Calculated properties

rhombohedral BiOF (space group R-3m, No. 166) / PBEsol+SOC / theoretical band gap: 2.72 eV [experimental value: BiOF (matlockite (PbFCl) type, P4/nmm): band gap = 3.6 eV]